Calculated properties

We ran DD-PBE0 on HSE06 geometries on Ga_Al–Ca_Al in AlN (aluminum nitride) (charge 0, spin 1/2, about C1 symmetry, nucleus: Al with 4 N at 1.86 to 1.93 Å, 1.93 Å from the atom with the most spin) (remark: the isotropic part lacks core polarization) and found that its ²⁷Al isotropic hyperfine coupling constant is -22.0 MHz and its ²⁷Al anisotropic hyperfine constant b (A∥ = a + 2b) is 0.92 MHz.